rVV10 run on HfO2 (Pca2_1), (100)-oriented surface, 5.2 Å film finished: VBM depth below vacuum = 7.54 eV
rev-vdW-DF2 run on ZrNbCN (R3m) (remark: doubtful: it includes the strain energy of another functional's geometry) finished: enthalpy of formation = -1.24 eV per atom
PBE+D3 run on GaAl4As5 (Imm2) finished: enthalpy of formation = -0.47 eV per atom
EAM (force field) run on ZrTaWMoAl12 (Pmm2) finished: modulus of rigidity (Hill average) = 15.69 GPa, aggregate Young's modulus Y (VRH) = 44.50 GPa, highest Gamma-point phonon wavenumber of the calculated cell = 277.0 cm-1, ΔE_mix vs. Pmmm Ta2WMoAl12 and Pmmm Zr2WMoAl12 = -4.446 meV atom⁻¹, Poisson's ratio (Hill) = 0.418, longitudinal wave velocity of the polycrystalline aggregate = 4.580 km s⁻¹
PBE+D3(BJ) run on TaW2MoS8 (P-6m2) finished: density of states N(E) averaged over approximately EF ± 0.4 eV = 0.173 states/eV per atom
DFT (PBE) run on B2 RuAl (Pm-3m) (remark: doubtful: it includes the strain energy of another functional's geometry) finished: enthalpy of formation = -0.64 eV per atom [observed: formation enthalpy = -120 kJ/mol, or -0.64 eV/atom]
DFT (PBE) run on L12 Pd3Fe, (111)-oriented surface, 8.8 Å film (remark: doubtful: it includes the strain energy of another functional's geometry) finished: γ_surf = 1.38 J/m^2
DFT (PBE) run on HfZrTi2O8 (Cmm2), neutral Ti vacancy (site 1 of 2), 24-atom cell (remark: doubtful: the moment doesn't fit the electron count, so bands are partly filled on this k-mesh) finished: total spin magnetic moment of the cell = 2.5 μB, largest local magnetic moment (spin contribution) = 0.460 μB
r2SCAN+rVV10 run on Ti2Sn2MoSe10 (C2), sheet, 2 layers (remark: doubtful: the cells may differ in a second way, such as a distortion that only some of them made, so their differences needn't come from the stated change) finished: VBM depth below vacuum = 5.70 eV
r2SCAN meta-GGA run on SnGe5Si2 (P3m1), Vac_Ge^0 center (site 2 of 5), 32-atom cell, from the pure elements (remark: doubtful: it includes the strain energy of another functional's geometry) finished: E_form = 2.68 eV
PBE+D3(BJ) run on MgZn3O4 (R3m), (11-20)-oriented surface, 8.1 Å film (remark: doubtful: it includes the strain energy of another functional's geometry) finished: γ_surf = 1.37 J/m^2
DFT (PBEsol) run on Zr2PtCu (P4/mmm) finished: enthalpy of formation = -0.55 eV per atom